Simulation summary

r²SCAN+D3(BJ) run on C2H4N2O2 in P21/c, 3 GPa finished: theoretical electronic band gap = 3.7 eV
SOGGA run on BaCaScNbO6 in R3, constrained to the BaSrScNbO6 lattice finished: conduction-band effective mass = 1.13 m_0
r²SCAN+D3(BJ) run on CrCl6 in P-31m (remark: doubtful) finished: unit-cell parameter a = 5.924 Å
HSE06 run on B2 MnPd, under biaxial strain of -1% in the (111) plane (remark: not the ground state) finished: magnetization M = 2.4 μB/atom